DFT results

formula & symmetry & system & functional & remark & result \\
\hline
monoclinic In$_{3}$GaAl$_{2}$Sb$_{6}$ & P2, No. 3 & Tl$_{\mathrm{Al}}$, 1 in 4 & PBEsol & - & ΔE$_{sub}$ 0.6 eV \\
trigonal CrMoCN & P$\bar{3}$m1, No. 164 & - & PET-OMat-S (machine-learned potential) & - & heat of formation -0.3 eV atom⁻¹ \\
beta-plumbic oxide & - & Fe$_{\mathrm{Pb}}$, 1 in 8 & LDA+U & - & cell spin magnetic moment 3.926 μ_B; maximum local spin moment 3.446 μ_B \\
tetragonal La$_{5}$Cu$_{4}$Zn(101) surface & P4/mmm, No. 123 & 14.1 Å film & HSE06 & doubtful: it includes the strain energy of another functional's geometry & surface energy γ 1.1 J/m² \\
trigonal PdNi & P3m1, No. 156 & - & MEAM (force field) & - & frequency of the lowest Γ-point optical mode (negative values denote imaginary frequencies) 71.22 cm-1 \\
triclinic Be$_{4}$Sn$_{4}$P$_{4}$BiSb$_{3}$ & P1, No. 1 & - & HSE12 & - & theoretical bandgap 0.8 eV \\
tetragonal FePd$_{4}$(110) surface & I4/m, No. 87 & 12.9 Å film & optPBE-vdW & - & work function Φ 4.9 eV \\
tetragonal TaMoN & P4/nmm, No. 129 & Sn$_{\mathrm{Ta}}$, 1 in 8 & PBEsol & - & density of states within about 0.4 eV of the Fermi energy 0.317 states/eV per atom \\
MgZrNi2 & - & (110) film, about 9 Å thick, with In for the outermost Mg & r²SCAN & - & work function Φ 4.0 eV \\
hexagonal SrCuSb(11$\bar{2}$0) surface & P6$_{3}$/mmc, No. 194 & 8.9 Å film & optPBE-vdW & - & electron affinity 3.1 eV \\
hexagonal perovskite barium nickel trioxide & - & - & CAM-B3LYP & - & theoretical max. energy gap near E$_{F}$ 6.206 eV; theoretical E$_{LUMO}$ − E$_{HOMO}$ 6.206 eV \\
CuAlSSe & Cc & (010) surface, 7.6 Å film & r²SCAN & - & E$_{vac}$ − E$_{VBM}$ 5.6 eV \\
Mn3V2PtC2 & Cm & - & PBEsol & - & K$_{0}$ 272 GPa \\
monoclinic CaSb$_{3}$ & C2/m, No. 12 & neutral Vac$_{\mathrm{Sb}}$ (5-fold site), 32-atom cell & r2SCAN+rVV10+SOC & - & density of states within about 0.4 eV of the Fermi energy 0.225 states/eV per atom \\
TaAlB & Cmcm & (100) surface, 8.2 Å film & r²SCAN & - & density of states within about 0.2 eV of the Fermi energy 0.632 states/eV per atom \\
rhombohedral HfZrGe$_{2}$ & R$\bar{3}$m, No. 166 & - & HSE06 & - & density of states within about 0.4 eV of the Fermi energy 0.202 states/eV per atom \\